We ran HSE06 hybrid DFT on monoclinic BaYBS4 [C2/m] and found that its mean distance from the Y site to its 3 nearest neighbours is 2.756 Å.
We ran rVV10 on monoclinic LaYH2I4 [C2/m] and found that its mean distance from the Y site to its 3 nearest neighbours is 2.319 Å.